DFT results

Q: What does DFT-HSE06 give for the point defect Fe_Al in AlN (charge 0, spin 5/2, about C3v symmetry, nucleus: N with 3 Al at 1.88 to 1.89 Å and 1 Fe at 1.95 Å, 1.95 Å from the atom with the most spin, mean of 3 alike)?
A: The net p spin on the atom (in its PAW sphere) is 0.104 electrons.

Task: estimate the r2SCAN+rVV10//rev-vdW-DF2 result for the surface step SiH2Cl2* → SiH2Cl* + Cl* on the Ni termination of δ-Ni2Si(100) (cell axes b < a < c) covered beforehand with 2.9 CH2CHCH2 per nm² (simulation cell of 1.05 nm² in the surface plane) (remark: the same calculation in rev-vdW-DF2 missed its lab check on clean surfaces' barriers; the layer rearranges into a higher form than its reference, and a lower one may exist).
Answer: activation barrier from the adsorbed reactant 1.06 eV, reverse activation barrier from the separately adsorbed products 1.26 eV, energy of the transition state relative to the gas-phase reactant -0.50 eV and energy of the transition state less that on the clean surface, both relative to the gas 0.99 eV

Task: estimate the RPBE//rev-vdW-DF2 result for the elementary step cyclo[CH(SiCl)CHCHCHCH]* → cyclo[CH(Si)CHCHCHCH]* + Cl* on ScSi(010) (Sc/Si termination, lattice parameters c < a < b) (remark: not checked against measurements).
Answer: reaction energy (each species adsorbed separately) -1.76 eV

Task: estimate the harmonic transition-state theory on optB88-vdW//rev-vdW-DF2 result for the reaction Mo(CH2CHCH2)Cp(CO)2* + O* → Mo(cyclo[CCHCHCHCH])(CH2CHCH2)(CO)2* + OH* on Mo(110) precovered with 4.6 O per nm² (simulation cell of 1.75 nm² in the surface plane) (remark: the same calculation in rev-vdW-DF2 missed its lab check on clean surfaces' barriers; the barrier may be too high, as the path starts above the reactants' lowest state; may be too fast, as any rise to the separated fragments isn't counted).
Answer: log10 of the forward rate constant in s⁻¹ (200 °C, per site at unit coverages) -10.6, log10 of the forward rate constant in s⁻¹ (300 °C, per site at unit coverages) -6.6 and log10 of the forward rate constant in s⁻¹ (400 °C, per site at unit coverages) -3.8

Task: estimate the rev-vdW-DF2 result for an ordered monolayer of the phosphonic acid C18H39O3P (R-PO(OH)2 → RPO3H* + ½ H2, R = octadecyl) on pristine (110) facet of W (remark: this kind of calculation missed its lab check).
Answer: packing density with the lowest energy per molecule (out of 3.54, 4.04 and 4.72) 4.72 molecules/nm²

Task: estimate the optB88-vdW//rev-vdW-DF2 result for the reaction Si3H8* → SiH3SiHSiH3* + H* on Si-terminated NbSi2(10-12) precovered with 6.5 Br per nm² (1.53 nm² cell) (remark: the same calculation in rev-vdW-DF2 missed its lab check on clean surfaces' barriers; the surface itself rearranges; an adsorbed state may be short-lived; the layer rearranges into a higher form than its reference, and a lower one may exist; the barrier may be far too high, as the top wasn't joined to the reactant; getting through the layer probably has a higher barrier; no saddle, as the path falls straight to the products).
Answer: energy of the proposed path's top above the adsorbed reactant 1.29 eV

Task: estimate the RPBE on r2SCAN geometries result for the point defect Cr_i in Ti5Si3 (No. 193) (remark: not checked against measurements).
Answer: solution energy (against bulk Cr) 2.46 eV

Q: What does r2SCAN+rVV10 give for rutile-phase TiO2 with 1 substitutional Ce on the Ti sublattice per 16-formula-unit supercell (stress-free cell, SG Cm) (remark: not checked against measurements; the rutile cell can't hold a distortion that may lower it)?
A: The mean bond length of Ti is 1.956 Å, the shortest bond of Ti is 1.885 Å, the effective coordination number of Ti is 5.9, the largest displacement of Ti from its ideal site is 0.12 Å, the mean bond length of Ce is 2.189 Å and the shortest bond of Ce is 2.167 Å.

Task: estimate the DFT-HSE06 result for an O vacancy near the interface of Al2O3 on In0.5Ga0.5As(110) (2.5 Å into the amorphous Al2O3 from interface 2, the lower (110) face of In0.5Ga0.5As against Al2O3, at a site bonded to 3 Al) (remark: one site in one model; one charge is only metastable; includes a wider rearrangement of the stack; not converged with the cell's size; a lower structure may be missing; this method missed its lab check).
Answer: transition level above valence band of In0.5Ga0.5As (+2/+1) 0.90 eV, transition level below conduction band of In0.5Ga0.5As (+2/+1) -0.38 eV, transition level above valence band of amorphous Al2O3 (+2/+1) 4.30 eV and transition level below conduction band of amorphous Al2O3 (+2/+1) 1.14 eV

Q: What does one-shot HSE06 on r2SCAN+rVV10 orbitals and geometries give for a polar o-phase (Pca21) Hf0.5Zr0.5O2 (001) film with 6 layers of metal ions and vacuum on both sides (polar axis c, Hf and Zr in alternating planes, 1×2 cell, with 2 OH⁻ on the positive face and 2 H⁺ on the negative face, doped with 2 Lu for Hf and 1 O vacancy per 53 Å² cell, dopants in the outermost cation layer at the negative face) (remark: not checked against measurements; sensitive to the arrangement of H; the k-mesh can miss a band edge; 4f levels left out)?
A: The ionisation energy (polarization's positive face) is 7.44 eV, the ionisation energy (polarization's negative face) is 6.42 eV, the electron affinity (polarization's positive face) is 2.45 eV, the electron affinity (polarization's negative face) is 1.43 eV and the calculated band gap (counting any surface states) is 4.99 eV.

Q: What does r2SCAN+rVV10 give for the band of the Si-N stretch of NH bonded to Hf and Si (one mode per cell) at the reacting site after the step N-H* + Hf(NMe2)4 → N-Hf(NMe2)3* + HNMe2 on β-Si3N4(10-10) with 4.5 NH2 and 4.5 NH per nm² (1.3 nm² cell) (remark: such values missed their lab check in r2SCAN+rVV10; the product may have lower forms)?
A: The harmonic wavenumber is 900 cm-1.

Task: estimate the r2SCAN+rVV10 result for wurtzite Zn0.67Mg0.33O:In with 4.17% cation-site substitution and 2.08% of cation sites vacant for charge compensation (zero stress, one Zn29Mg16In2O48 SQS supercell, best unconstrained minimum-energy path found for switching 48 f.u.).
Answer: volume per cation site (at the transition state) 22.90 Å³, c/a ratio (at the transition state) 1.355 and calculated band gap (at the transition state) 1.92 eV